Calculated properties

We ran optB88-vdW on an ultrathin sheet of InS and found that its ionization energy is 6.73 eV. We ran r2SCAN+rVV10 on CuAu-ordered Ga₂PAs and found that its hole mass (harmonic mean over directions) is 0.177 m_e. We ran PBEsol on TiMo₂RuC₂ (Imm2) and found that its volume is 11.9 Å³/atom. We ran SevenNet-l3i5+D3(BJ) (machine-learned potential) on AgYF₄ (R-3m) and found that its shear modulus (Hill average) is 22.38 GPa, its Young's modulus (Hill average) is 60.76 GPa, its elastic constant C11 is 128.9 GPa, its elastic constant C12 is 61.16 GPa, its elastic constant C13 is 48.46 GPa and its elastic constant C33 is 84.65 GPa. We ran SCAN on Pd₂GeSi (Pmn2₁) (remark: doubtful: it includes the strain energy of another functional's geometry) and found that its formation energy is -0.55 eV/atom. We ran PET-OMat-S (machine-learned potential) on ZrNbHfCN₂ (P4/mmm) (1:1 superlattice) and found that its volume is 11.9 Å³/atom. When ZrSnS₂TeSe (P3m1) (1:1 superlattice) is calculated with PBEsol, the density of states within about 0.4 eV of the Fermi level is 0.298 states/eV per atom. When ZrNbCN (Pmmm) (3:3 superlattice) is calculated with WC (remark: doubtful: it includes the strain energy of another functional's geometry), the formation energy is -1.33 eV/atom. When Zn₄TeSeS₂ (Pm) (2:2 superlattice) is calculated with SevenNet-l3i5 (machine-learned potential), the bulk modulus is 57 GPa. We ran MACE-MPA-0 (machine-learned potential) on MgCdHg₄Se₆ (C2) (2:2 superlattice) (remark: doubtful: it relaxed to a cell whose proportions differ from the given one's by over 8%) and found that its formation energy is -0.40 eV/atom. When HCdOBr (P6₃mc) is calculated with SevenNet-l3i5 (machine-learned potential), the volume is 17.2 Å³/atom. We ran LDA on SbAsFeGaO₆ (R3) (1:1 superlattice) (remark: not the ground state) and found that its mean electron effective mass is 1.45 m_e. When DyIr3B2 (P6/mmm) is calculated with PBEsol, the net magnetic moment is 0.80 μB/atom. When Al₄PAs₂Sb (Amm2) is calculated with PBE, the mean electron effective mass is 0.14 m_e. When TaWCN (Pmm2) is calculated with PET-OMAD-S (machine-learned potential), the volume is 10.5 Å³/atom. We ran PBE on Mn₃Cu₃Sn₂ (P-3m1) (2:2 superlattice) and found that its formation energy is 0.09 eV/atom. When WSiC2 (P63mc) is calculated with LDA, the density of states within about 0.4 eV of the Fermi level is 0.381 states/eV per atom. When an ultrathin sheet of PtSSe (bilayer, 0° twist, Se atop Se) is calculated with LDA (remark: doubtful), the ionization energy is 5.90 eV. We ran PET-OMat-S (machine-learned potential) on NbMoNi6 (P21/m) (2 + 2 superlattice) and found that its bulk modulus is 219 GPa. We ran PET-OMAD-S (machine-learned potential) on TiMoSiGe (P3m1) (1:1 superlattice) and found that its shear modulus (Hill average) is 66.97 GPa, its Young's modulus (Hill average) is 174.2 GPa, its highest zone-centre vibration of the computed cell is 432.3 cm⁻¹, its Poisson's ratio (Hill average) is 0.301, its longitudinal speed of sound in a polycrystal is 5.929 km/s and its transverse speed of sound in a polycrystal is 3.164 km/s. When an ultrathin sheet of SbGaSe₂S (bilayer, one layer rotated by 180°, Se directly above S) is calculated with r2SCAN+rVV10 (remark: doubtful), the electron affinity is 4.83 eV. We ran PBEsol on Cd2Hg2Zn2Se3S3 (Pm) (1 + 1 superlattice) and found that its mean distance from Se to its 4 nearest neighbours is 2.570 Å and its mean distance from S to its 4 nearest neighbours is 2.485 Å. We ran PET-OMat-S (machine-learned potential) on TaVCN (Pmm2) (2:2 superlattice) and found that its volume is 10.1 Å³/atom. When an ultrathin sheet of CdI₂ (bilayer, 0° twist, I atop Cd) is calculated with HSE06@PBE, the calculated band gap is 3.05 eV.